Calculated properties

We ran r2SCAN+rVV10 on BaF2(110) covered by Ni(001) and found that its film–substrate separation is 2.25 angstrom.